DFT results

formula, symmetry, theory, formation enthalpy [eV/atom], experimental value
Al₂S₃, Cc, r2SCAN, -1.24, "Al2S3 (P61): formation enthalpy = -724 kJ/mol (single crystal, 298 K)"
Ra₂TlN, Cmcm, r2SCAN+rVV10, -0.40, -
K₂PbH₂S₃, Cm, r2SCAN+rVV10, -0.79, -
Mg2Rh2AgCd, P-3m1, PBE, -0.31, -